KF (potassium fluoride) (Fm-3m, no. 225), (110) facet, 11.3 Å film; PET-MAD-S 1.6+D3(BJ) (machine-learned potential); surface formation energy 0.59 J m⁻²
hexagonal cadmium(II) selenide(10-10) surface, 7.5 Å film; rSCAN (remark: doubtful: it includes the strain energy of another functional's geometry); surface formation energy 0.31 J m⁻²
NbTaAsP(100) surface (Imm2, no. 44), 6.7 Å film; SevenNet-0 (machine-learned potential); surface formation energy 1.80 J m⁻²
chalcopyrite copper gallium selenide(110) surface, 7.9 Å film; MS2 (remark: doubtful: it includes the strain energy of another functional's geometry); surface formation energy 0.38 J m⁻²
CdGeP₂ (cadmium germanium diphosphide) (R3m, no. 160), (11-20) facet, 4.0 Å film; PET-OMat-S (machine-learned potential); surface formation energy 0.29 J m⁻²
TaSi₂ (tantalum disilicide) (I4/mmm, no. 139), (001) facet, 16.3 Å film; revPBE (remark: doubtful: it includes the strain energy of another functional's geometry); surface formation energy 1.86 J m⁻²
AlGaO3 (R3c), (11-20) surface, 4.9 Å film; PET-OMAD-S (machine-learned potential); surface formation energy 1.68 J m⁻²
TiHf₂C₃(001) surface (Immm, no. 71), 19.1 Å film; PW91 (remark: doubtful: it includes the strain energy of another functional's geometry); surface formation energy 3.51 J m⁻²
wurtzite GaAs (P63mc), (11-20) surface, 10.0 Å film; MACE-MPA-0 (machine-learned potential); surface formation energy 0.52 J m⁻² [lab value: GaAs (zinc-blende, F-43m): surface energy = 0.86 J/m² ((110) face)]
α-quartz silicon dioxide(0001) surface (P3₁21, no. 152), 5.5 Å film; SevenNet-0 (machine-learned potential); surface formation energy 2.22 J m⁻² [lab value: SiO2 (quartz, P3121): mean surface energy = 0.78 J/m² (powder)]
trigonal tellurium(0001) surface (P3₁21, no. 152), 9.9 Å film; PBEsol (remark: doubtful: it includes the strain energy of another functional's geometry); surface formation energy 0.40 J m⁻²
β-FeB (Pnma), (001) surface, 5.9 Å film; PBE (remark: doubtful: it includes the strain energy of another functional's geometry); surface formation energy 2.73 J m⁻²
NbTaC₂(110) surface (P4/mmm, no. 123), 4.5 Å film; PBEsol; surface formation energy 1.94 J m⁻²
Zr₂HfCN₂(001) surface (Immm, no. 71), 14.7 Å film; SevenNet-l3i5 (machine-learned potential); surface formation energy 1.72 J m⁻²
epsilon-iron monosilicide(001) surface (P2₁3, no. 198), 6.6 Å film; PBEsol (remark: doubtful); surface formation energy 2.74 J m⁻²
Zn₂MgCd₃O₆(10-10) surface (P31m, no. 157), 15.2 Å film; LDA (remark: doubtful: it includes the strain energy of another functional's geometry); surface formation energy 1.04 J m⁻²